Calculated properties

SevenNet-0 (machine-learned potential) predicts that La3SO3 in R-3 has a volume of 21.4 Å³/atom. DFT-PBEsol gives Mg$_2$Zn$_3$SSe$_4$ in P1 a volume of 23.1 Å³/atom.